crystal & symmetry & case & method & remark & formation energy [eV] \\
\hline
P4Te3 & R-3m & neutral P vacancy (6-fold site), 28-atom cell, Te-rich & PET-OMat-S (machine-learned potential) & doubtful: it includes the strain energy of another functional's geometry & -0.47 \\